Simulation summary

tetragonal Ti2Mo2Ru (space group I4/mmm) by HSE06 hybrid DFT → DOS within ~0.2 eV of EF 0.401 states/eV per atom
(100)-oriented tetragonal PdIn2 surface (space group I4/mcm), 13.1 Å thick film by BLYP → DOS within ~0.2 eV of EF 0.420 states/eV per atom